{"compound": "tetragonal europium fluorochloride", "space_group": "P4/nmm, No. 129", "method": "r²SCAN", "conduction-band effective mass parallel to the ab plane [m_0]": 0.55, "electron effective mass m_e* along the c direction [m_0]": 1.1}
{"compound": "hexagonal gallium telluride", "space_group": "P6₃/mmc, No. 194", "method": "r2SCAN+rVV10", "conduction-band effective mass parallel to the ab plane [m_0]": 0.26, "electron effective mass m_e* along the c direction [m_0]": 0.30}
{"compound": "Ag3Cl2F", "space_group": "I4/mmm", "method": "r²SCAN", "conduction-band effective mass parallel to the ab plane [m_0]": 0.35, "electron effective mass m_e* along the c direction [m_0]": 0.33}
{"compound": "orthorhombic TlBi₃O₄Cl₂", "space_group": "Amm2, No. 38", "method": "r2SCAN+rVV10", "effective electron mass in the b direction [m_0]": 0.30, "a-axis electron effective mass [m_0]": 0.31, "electron effective mass m_e* along the c direction [m_0]": 0.66}
{"compound": "rhombohedral Cs₃MgMn₂Cl₉", "space_group": "R3m, No. 160", "method": "r2SCAN+U+rVV10", "conduction-band effective mass parallel to the ab plane [m_0]": 11}
{"compound": "orthorhombic RbBa₂PaO₅", "space_group": "Immm, No. 71", "method": "r²SCAN", "a-axis electron effective mass [m_0]": 1.2, "effective electron mass in the b direction [m_0]": 1.8, "electron effective mass m_e* along the c direction [m_0]": 1.9}
{"compound": "monoclinic C₉H₁₃NOS₂", "space_group": "P2₁/m, No. 11", "method": "r2SCAN+rVV10", "a-axis electron effective mass [m_0]": 5.8, "effective electron mass in the b direction [m_0]": 8.7}
{"compound": "hexagonal Rb₃ScSi₂O₇", "space_group": "P6₃/mmc, No. 194", "method": "r²SCAN", "conduction-band effective mass parallel to the ab plane [m_0]": 0.72, "electron effective mass m_e* along the c direction [m_0]": 0.57}